Calculated properties

| formula | space group | theory | volume [Å³ per atom] |
|---|---|---|---|
| Bi₃YO₄S₂ | Pm | r2SCAN | 17.6 |
| Zr2BeN | Cmcm | r2SCAN+rVV10 | 13.9 |
| CoNaAs | P4/nmm | r2SCAN | 17.4 |
| IrNiNa₂H₆ | Fm3̄m | r2SCAN | 8.4 |
| AlScC | Cmcm | r2SCAN | 14.2 |
| CaHSeI | C2/m | r2SCAN+rVV10 | 28.9 |
| AuLuS₂ | R3̄m | r2SCAN+rVV10 | 24.6 |
| alpha-MoHg₂O₄ | - | r2SCAN+rVV10 | 15.9 |